formula, symmetry, system, functional, remark, result, experiment
La3In2, Immm, "biaxial ε∥ = -3.6%, (010) plane", WC, -, D(E) averaged from about 0.2 eV below to about 0.2 eV above EF 0.928 states/eV per atom, -
Pd2AuGaSn, P3m1, -, r²SCAN-L, -, D(E) averaged from about 0.2 eV below to about 0.2 eV above EF 0.449 states/eV per atom, -
CaZnBi, I4/mmm, -, optB86b-vdW, -, D(E) averaged from about 0.2 eV below to about 0.2 eV above EF 0.297 states/eV per atom, -
MgTi2Au3, P4/mmm, -, LDA+SOC, -, D(E) averaged from about 0.2 eV below to about 0.2 eV above EF 1.088 states/eV per atom; largest local spin magnetic moment μ_spin 0.000 μB, -
ZrNi2Si2, I4/mmm, "biaxial ε∥ = +1.2%, (001) plane", WC, -, D(E) averaged from about 0.2 eV below to about 0.2 eV above EF 0.551 states/eV per atom, -
TiTaMnNi, F-43m, "biaxial ε∥ = +1%, (001) plane", rev-vdW-DF2, -, D(E) averaged from about 0.2 eV below to about 0.2 eV above EF 1.107 states/eV per atom; mean magnitude of the group velocity on the Fermi surface 2.798 10⁵ m/s; strain energy Es 1.702 meV per atom; average in-plane stress (tensile positive) 2.158 GPa, -
TaTiC, Cm, -, DFT (PBEsol), -, D(E) averaged from about 0.2 eV below to about 0.2 eV above EF 0.773 states/eV per atom; arithmetic mean of the Voigt and Reuss shear moduli 101.4 GPa; Young's modulus (Voigt–Reuss–Hill average) 265.4 GPa; VRH Poisson's ratio 0.309; longitudinal sound speed in the polycrystalline material 6.020 km/s; transverse sound velocity vt of the polycrystalline aggregate 3.164 km/s, -
WZrSi2, Imm2, -, r²SCAN+D3(BJ)-ATM+SOC, -, D(E) averaged from about 0.2 eV below to about 0.2 eV above EF 0.385 states/eV per atom; mean magnitude of the group velocity on the Fermi surface 4.924 10⁵ m/s, -
Fe2Zn3, P-3m1, -, PBEsol+SOC, -, D(E) averaged from about 0.2 eV below to about 0.2 eV above EF 0.749 states/eV per atom; largest local spin magnetic moment μ_spin 2.155 μB; largest absolute orbital contribution to an atom's magnetic moment 0.066 μB, -
ScPtSn, P6_3mc, -, WC, doubtful, D(E) averaged from about 0.2 eV below to about 0.2 eV above EF 0.723 states/eV per atom, -
InRhTe2, R-3m, cell parameters taken from AuRhTe2, AM05, -, D(E) averaged from about 0.2 eV below to about 0.2 eV above EF 0.440 states/eV per atom; mean magnitude of the group velocity on the Fermi surface 5.565 10⁵ m/s, -
Heusler Co2MnGa, Fm-3m, -, r²SCAN+SOC, -, D(E) averaged from about 0.2 eV below to about 0.2 eV above EF 0.679 states/eV per atom; largest local spin magnetic moment μ_spin 3.031 μB; largest absolute orbital contribution to an atom's magnetic moment 0.012 μB, "ordered moment 3 μB (L21, for Mn)"
Cu3Au-type Pt3Sn, -, "biaxial ε∥ = +1%, (111) plane", SCAN, -, D(E) averaged from about 0.2 eV below to about 0.2 eV above EF 0.298 states/eV per atom; mean magnitude of the group velocity on the Fermi surface 3.392 10⁵ m/s; strain energy Es 2.780 meV per atom; average in-plane stress (tensile positive) 2.740 GPa, -
GaAl3N3As, Cm, pressurized to 8 GPa, LAK, -, D(E) averaged from about 0.2 eV below to about 0.2 eV above EF 0.047 states/eV per atom, -
SrHfCu4Al2, P-6m2, cell parameters taken from CaHfCu4Al2, r²SCAN+SOC, -, D(E) averaged from about 0.2 eV below to about 0.2 eV above EF 0.455 states/eV per atom, -
CoTeI, Pmmn, at 1 GPa, DFT-LDA, -, D(E) averaged from about 0.2 eV below to about 0.2 eV above EF 0.541 states/eV per atom, -
CoPt8, I4/mmm, "biaxial ε∥ = -0.75%, (001) plane", DFT (r2SCAN), -, D(E) averaged from about 0.2 eV below to about 0.2 eV above EF 1.031 states/eV per atom; near-EF spin polarization -16.65 %; largest local spin magnetic moment μ_spin 2.340 μB; strain energy Es 1.437 meV per atom; average in-plane stress (tensile positive) -2.179 GPa, -
HgPbS, P3m1, cell parameters taken from HgSnS, WC, -, D(E) averaged from about 0.2 eV below to about 0.2 eV above EF 0.172 states/eV per atom; mean magnitude of the group velocity on the Fermi surface 6.798 10⁵ m/s, -
Ru2NiAl3, P-3m1, "(0001) biaxial strain, ε∥ = +4.5%, ε⊥ = 0", DFT-LDA, -, D(E) averaged from about 0.2 eV below to about 0.2 eV above EF 0.264 states/eV per atom, -
TaMoRuPt, Ama2, -, HSEsol+SOC, -, D(E) averaged from about 0.2 eV below to about 0.2 eV above EF 0.606 states/eV per atom, -
Ca3AgMg2, P4/mmm, cell parameters taken from Ca3AgIn2, GAM, -, D(E) averaged from about 0.2 eV below to about 0.2 eV above EF 0.795 states/eV per atom, -
Pt2CuAu, I4/mmm, on the lattice of Pt2CuZn, DFT-LDA, -, D(E) averaged from about 0.2 eV below to about 0.2 eV above EF 1.031 states/eV per atom; mean magnitude of the group velocity on the Fermi surface 3.387 10⁵ m/s, -
W5Au, Cmmm, cell parameters taken from Ta5Au, r²SCAN+SOC, -, D(E) averaged from about 0.2 eV below to about 0.2 eV above EF 0.536 states/eV per atom, -
In2GeSTe2, P3m1, -, SOGGA11, doubtful: it relaxed to a cell whose proportions differ from the given one's by over 8%, D(E) averaged from about 0.2 eV below to about 0.2 eV above EF 0.398 states/eV per atom, -